Calculated properties

Task: estimate the DFT-PBEsol result for the Zr-Ta-Au compound Zr2TaAu in Ama2.
Answer: average distance from Ta to its 14 nearest neighbors 3.101 Å